Computed values

| compound | symmetry | system | method | remark | result |
|---|---|---|---|---|---|
| HfZrO4 | Cmmm | Re on Hf's site | DFT (r2SCAN) | - | Bader charge of the Re atom (defect charge +3) 3.15 e; Bader charge of the Re atom (defect charge +2) 2.89 e; Bader charge of the Re atom (defect charge +1) 2.62 e; Bader charge of the Re atom (defect charge 0) 2.31 e; Bader charge of the Re atom (defect charge -1) 1.88 e; Bader charge of the Re atom (defect charge -2) 1.62 e |
| Pca2_1 HfO₂ (101) slab in vacuum (8 cation layers) | - | peroxide-type oxygen adsorption on both sides, 3 O per side per 36 Å² cell, polar c-axis | r2SCAN+rVV10 | not checked against measurements; the bare film is only metastable | change in ionisation energy from the bare film (from the bulk band edge, mean of both faces) 1.51 eV |